Compound  Space group  System  Method  Remark  Result
Hf3CuZn8  Cm  neutral Zn vacancy (site 1 of 4), 36-atom cell, from the pure elements  hybrid DFT (HSE06)  doubtful: it includes the strain energy of another functional's geometry  E_form 0.56 eV
cubic PuO2  #225  neutral oxygen-site vacancy (VO), 24-atom cell, O-rich growth conditions  DFT (r2SCAN)  doubtful: it includes the strain energy of another functional's geometry  E_form 3.26 eV
cubic Ti6PtIn  #200  neutral antisite indium on the titanium sublattice (InTi), supercell of 32 atoms  DFT-PBEsol  -  electronic DOS in a window of about ±0.4 eV centered on the Fermi energy 1.165 states/eV per atom
tetragonal Th2Pd2In  #127  neutral indium-site vacancy (VIn), supercell of 30 atoms  hybrid DFT (HSE06)  -  electronic DOS in a window of about ±0.4 eV centered on the Fermi energy 0.582 states/eV per atom
Ge2PtS2Te2  -  neutral Ge vacancy in a sheet, 35-atom cell  DFT (r2SCAN)  -  M_tot per cell 0.000 Bohr magnetons; largest atomic spin magnetic moment 0.000 Bohr magnetons
Mg8RhAu3  C2/m  -  DFT-PBEsol  -  E_form -0.41 eV atom⁻¹
Bi2Te3  -  sheet  DFT-PBEsol  -  calculated maximum bandgap in the neighbourhood of the Fermi energy 1.053 eV; calculated occupied-unoccupied gap 1.053 eV
(11-20) rhombohedral Sr2CuGa surface  #160  film thickness 6.5 Å  DFT-PBEsol  -  E_surf 0.70 J/m²
monoclinic Ag5SnSe6  #12  -  DFT-PBEsol  -  electronic DOS in a window of about ±0.4 eV centered on the Fermi energy 0.423 states/eV per atom
Ga9NAs8  P31m  -  r2SCAN+D3(BJ)  -  calculated occupied-unoccupied gap 0.000 eV
trigonal Sc7Hf2  #162  neutral scandium-site vacancy (VSc) (next to 6 Hf and 6 Sc), 27-atom cell, Sc-rich growth conditions  hybrid DFT (HSE06)  doubtful: it includes the strain energy of another functional's geometry  E_form 2.48 eV
HfAg3  P4/nmm  neutral Hf vacancy, 32-atom cell, Hf-rich  MACE-MPA-0 (machine-learned potential)  -  E_form 2.77 eV
hexagonal Ag2V3S6Te  #189  sulfur-site nitrogen (N_{S}) (4-fold site), doped with 5.56% nitrogen  DFT (r2SCAN)  -  electronic DOS in a window of about ±0.4 eV centered on the Fermi energy 0.406 states/eV per atom
NdTe  -  (001) film, about 10 Å thick, with Y for the outermost Nd  DFT-PBEsol  doubtful  electronic DOS in a window of about ±0.2 eV centered on the Fermi energy 1.423 states/eV per atom
cubic MnTiF6  #225  neutral interstitial helium atom (He_{i}), supercell of 32 atoms  DFT-PBEsol  -  M_tot per cell 20 Bohr magnetons; largest atomic spin magnetic moment 4.303 Bohr magnetons
SnGe9  Imm2  -  DFT-PBEsol  doubtful: it relaxed to a cell whose proportions differ from the given one's by over 8%  electronic DOS in a window of about ±0.4 eV centered on the Fermi energy 0.055 states/eV per atom